Formula & System & Functional & Remark & Bader charge of Al (ground state) [e] & Bader charge of Al (with the core hole, counting its charge) [e] \\
\hline
hydroxylated α-Al$_2$O$_3$(1$\bar{1}$02) surface with 4.1 terminal and 4.1 bridging OH groups per nm² & surface Al atom (bonded to 5 O, and to Cl of the adsorbate; 1.6 Å below the adsorbate-free surface's top heavy atom) beside reacted SiH2Cl2 (split into ClH2Si (on O) and Cl (on Al)), at a coverage of 0.82/nm² & r2SCAN on r2SCAN+rVV10 geometries & other products may be lower & 2.50 & 2.87 \\